DFT results

Gd<sub>2</sub>ScInO (gadolinium scandium indium oxide) (P4/mmm) by HSEsol (remark: not the ground state) -> electronic density of states near the Fermi level (within about 0.2 eV) 0.419 states/eV per atom, spin polarization near the Fermi level -7.14 %, maximum local spin moment 7.033 μB
PtNiCuAl3 (P4mm) by WC+SOC -> electronic density of states near the Fermi level (within about 0.2 eV) 0.311 states/eV per atom
Heusler NbRu<sub>2</sub>Ga, on the lattice of NbRu2Al by r2SCAN-L -> electronic density of states near the Fermi level (within about 0.2 eV) 0.058 states/eV per atom
MgCuZn2 (P63/mmc) by PBEsol -> electronic density of states near the Fermi level (within about 0.2 eV) 0.230 states/eV per atom, shear modulus (VRH average) 38.18 GPa, Hill-averaged Young's modulus 99.22 GPa, elastic tensor component C<sub>11</sub> 142.2 GPa, elastic tensor component C<sub>12</sub> 93.27 GPa, elastic tensor component C<sub>13</sub> 36.57 GPa
PbCdSn<sub>2</sub>Sb<sub>4</sub> (lead cadmium tin antimonide) (I-4) by r2SCAN+SOC -> electronic density of states near the Fermi level (within about 0.2 eV) 0.342 states/eV per atom
Pt<sub>3</sub>Pd intermetallic (Cmmm) by LDA -> electronic density of states near the Fermi level (within about 0.2 eV) 1.784 states/eV per atom, avg. Fermi velocity v<sub>F</sub> 3.388 10⁵ m/s
WNi2Au (P4/mmm) by PBEsol -> electronic density of states near the Fermi level (within about 0.2 eV) 0.602 states/eV per atom, avg. Fermi velocity v<sub>F</sub> 4.329 10⁵ m/s, shear modulus (VRH average) 81.68 GPa, Hill-averaged Young's modulus 219.2 GPa, elastic tensor component C<sub>11</sub> 386.8 GPa, elastic tensor component C<sub>12</sub> 147.6 GPa
Hf2ZrTiN4 (Cmmm) by vdW-DF-C09 (remark: doubtful: the k-mesh, or the interpolation on it, may be too coarse) -> electronic density of states near the Fermi level (within about 0.2 eV) 0.383 states/eV per atom